{"compound": "MnNi3Ge2", "space_group": "P2_1/m, #11", "method": "r2SCAN meta-GGA", "enthalpy of formation [eV atom⁻¹]": -0.27}
{"compound": "alpha-RbN3", "method": "r2SCAN meta-GGA", "enthalpy of formation [eV atom⁻¹]": -0.18, "experiment": "formation enthalpy -0.29 kJ/mol"}
{"compound": "Ti3Ni3Zn2Ga", "space_group": "Amm2, #38", "method": "r2SCAN meta-GGA", "enthalpy of formation [eV atom⁻¹]": -0.42}
{"compound": "Mo15Se19", "space_group": "P6_3/m, #176", "method": "r2SCAN meta-GGA", "enthalpy of formation [eV atom⁻¹]": -0.58}
{"compound": "GaSiO3", "space_group": "P1, #1", "method": "r2SCAN meta-GGA", "enthalpy of formation [eV atom⁻¹]": -2.47}
{"compound": "Ca3LaCr2Ti2O12", "space_group": "Pm, #6", "method": "r2SCAN+U", "enthalpy of formation [eV atom⁻¹]": -3.18}
{"compound": "LiSb3O4Cl2", "space_group": "Amm2, #38", "method": "r2SCAN meta-GGA", "enthalpy of formation [eV atom⁻¹]": -1.49}
{"compound": "Mo2MnB2", "space_group": "P4/mbm, #127", "method": "r2SCAN meta-GGA", "enthalpy of formation [eV atom⁻¹]": -0.50}